Calculated properties

r2SCAN+rVV10 run on tetragonal La4Cu2O [I4/mmm], (101) surface finished: surface energy γ = 1.0 J/m2
r²SCAN run on La2GaP [Cmcm], (111) surface finished: surface energy γ = 0.8 J/m2
HSE run on double perovskite Ba2MgWO6 [Fm-3m] finished: computed lowest direct bandgap = 4.40 eV, computed band gap with SOC = 4.33 eV
r2SCAN, intrinsic part, bands filled at 300 K run on Y3SiTe2 [Immm] finished: r2SCAN spin Hall conductivity with spin polarization parallel to the spin current = 13 ħ/e S/cm, σ_SH (r2SCAN) = -6 ħ/e S/cm
r²SCAN run on orthorhombic Nb7Mo2 [Immm] finished: mean atomic volume = 17 Å³/atom
HSE run on trigonal HfMo2O8 [P-3m1] finished: computed band gap E_g = 4.8 eV
r²SCAN run on Heusler Co2NbGa finished: formation energy = -0.3 eV per atom
r2SCAN with independent particles and HSE06's gap, at long wavelengths run on orthorhombic Cs2Te2 [Pbam], gap: HSE06, wavelength: 589, thickness: 500 finished: static refractive index in the independent-particle approximation = 2.26, long-wavelength birefringence in the independent-particle approximation = 0.385
r²SCAN run on orthorhombic LiInSiO4 [Pnma] finished: r2SCAN phonon thermal conductivity in the a direction at 300 K from Boltzmann transport theory = 3.31 W/(m K), component of the lattice thermal conductivity tensor along b at 300 K (DFT-r2SCAN, BTE) = 4.43 W/(m K), c-axis lattice thermal conductivity at 300 K from the Boltzmann transport equation with r2SCAN = 3.99 W/(m K), MFP below which phonons contribute 50% of κ_lat at 300 K (r²SCAN, BTE) = 24.0 nm, mean κ_lat at 300 K with no phonon–isotope scattering (r2SCAN phonon BTE) = 3.94 W/(m K), r2SCAN BTE 4ph share of heat-carrying phonon scattering at T = 300 K = 9.3 %
HSE06 with spin-orbit coupling where it matters, at 300 K run on rhombohedral CdGaSbTe [R3m], carriers: electrons finished: m*_DOS,e (HSE06) = 0.04 m₀
r²SCAN run on orthorhombic Y2CuSe [Cmcm] finished: formation energy = -1.1 eV per atom
r2SCAN+U+rVV10 run on MgMo2O4 [Fd-3m] finished: maximum local magnetic moment = 1.74 μB, saturation magnetic polarisation J_s = 0.00 T, energy of the lowest non-ferromagnetic order relative to the ferromagnetic state = -229 meV per magnetic atom
GGA-PBEsol run on orthorhombic Sr3Pd2Au3 [Cmcm] finished: compression modulus = 50 GPa
Eliashberg theory (on r2SCAN's linear response, with PBEsol's spin-orbit correction) run on hexagonal CaBi [P63/mmc] finished: Sommerfeld coefficient γ (r2SCAN, SOC-corrected where applicable) = 1.50 mJ/(mol K²), superconducting transition temperature from anisotropic Eliashberg theory in r2SCAN, including any correction for spin-orbit coupling = 0.4 K, λ_e-ph = 0.31, T_c (iso. Eliashberg, r2SCAN, incl. any SOC correction) = 0.0 K, product λ⟨ω²⟩ of EPC constant and mean square phonon frequency in r2SCAN, with any SOC correction = 46 meV², α²F-weighted log-average phonon energy from r2SCAN, including any correction for SOC = 9.2 meV
HSE run on Ni2V2O7 [P21/c] finished: HSE06 maximum zone-center phonon frequency without the non-analytical term correction = 1014 cm^-1, Raman scattering efficiency of the strongest peak above 50 cm⁻¹ (HSE06) = 650.9 10⁻⁹ per cm and steradian, total Raman scattering efficiency above 50 cm⁻¹ (HSE06, LO modes excluded) = 1643.1 10⁻⁹ per cm and steradian, area of the dominant Raman line normalised to that of the whole spectrum, from the HSE06 hybrid functional = 40 %, HSE06 Raman shift of the most intense line = 916 cm^-1
r2SCAN+rVV10 run on monoclinic Au2TeSe2 [C2/m], (110) surface finished: surface energy γ = 0.3 J/m2